1. O6Pb2RuTa [#123], +2% biaxial strain in the (110) plane: r²SCAN+rVV10 electronic DOS in a window of about ±0.2 eV centered on the Fermi energy 0.212 states/eV per atom, spin polarization near the Fermi level -93.74 %, maximum spin magnetic moment on a single atom 0.775 μB
2. Ni2SbZr [#194]: DFT-r2SCAN electronic DOS in a window of about ±0.2 eV centered on the Fermi energy 0.713 states/eV per atom, isotropic shear modulus μ (Hill approximation) 68.73 GPa, VRH Young's modulus 180.2 GPa, c11 266.1 GPa, c12 142.8 GPa, c13 104.6 GPa
3. Hf2PtS4Te2 [#156]: HSE06+D3(BJ) electronic DOS in a window of about ±0.2 eV centered on the Fermi energy 0.092 states/eV per atom
4. NbTa5 [#164]: BEEF-vdW (remark: doubtful) electronic DOS in a window of about ±0.2 eV centered on the Fermi energy 1.317 states/eV per atom
5. Np2Rh2Sn [#127], +3% uniaxial strain along [001]: DFT-HSE06 electronic DOS in a window of about ±0.2 eV centered on the Fermi energy 0.512 states/eV per atom, spin polarization near the Fermi level 29.30 %, maximum spin magnetic moment on a single atom 3.464 μB
6. Se4Ti3 [#12]: DFT-PBEsol electronic DOS in a window of about ±0.2 eV centered on the Fermi energy 0.843 states/eV per atom, spin polarization near the Fermi level 7.81 %, maximum spin magnetic moment on a single atom 0.139 μB
7. Ag2Si2U [#139]: DFT-PBEsol electronic DOS in a window of about ±0.2 eV centered on the Fermi energy 1.468 states/eV per atom, spin polarization near the Fermi level 74.02 %, isotropic shear modulus μ (Hill approximation) 56.73 GPa, VRH Young's modulus 147.9 GPa, c11 180.5 GPa, c12 87.39 GPa
8. HfTi2Te6 [P-31m]: rev-vdW-DF2 (remark: doubtful: the average over energy may be far from the value at the Fermi level itself, and can even change the other way) electronic DOS in a window of about ±0.2 eV centered on the Fermi energy 0.479 states/eV per atom
9. Ba2PtCu [R3m]: DFT-HSE06 electronic DOS in a window of about ±0.2 eV centered on the Fermi energy 0.729 states/eV per atom, average Fermi velocity 3.954 10⁵ m/s, isotropic shear modulus μ (Hill approximation) 6.75 GPa, VRH Young's modulus 17.99 GPa, c11 50.72 GPa, c12 23.36 GPa
10. Bi2PSc4Se [#123]: DFT-r2SCAN electronic DOS in a window of about ±0.2 eV centered on the Fermi energy 0.291 states/eV per atom, isotropic shear modulus μ (Hill approximation) 47.39 GPa, VRH Young's modulus 117.8 GPa, c11 172.5 GPa, c12 28.31 GPa, c13 28.21 GPa
11. ordered Ti0.8Zr0.2Fe [#123], at 6 GPa: N12 electronic DOS in a window of about ±0.2 eV centered on the Fermi energy 0.420 states/eV per atom
12. AgF4Pt [#12]: LDA+SOC electronic DOS in a window of about ±0.2 eV centered on the Fermi energy 0.815 states/eV per atom